When a sheet of PbCdSn2S4 [Pm] (1 layer) is calculated with rVV10 (remark: doubtful), the hole mass (harmonic mean over directions) is 0.489 m_e.
We ran rev-vdW-DF2 on 2H-WTe2 (remark: doubtful) and found that its hole mass (harmonic mean over directions) is 0.479 m_e.
We ran LAK on Al3GaAs2Sb2 [P3m1, No. 156] and found that its hole mass (harmonic mean over directions) is 0.222 m_e.
When CaB2C2 [I4/mcm, No. 140] is calculated with HSE, the hole mass (harmonic mean over directions) is 0.480 m_e, the shear modulus (Hill average) is 101.7 GPa, the Young's modulus (Hill average) is 246.0 GPa, the elastic constant C11 is 445.0 GPa, the elastic constant C12 is 233.4 GPa and the elastic constant C13 is 14.42 GPa.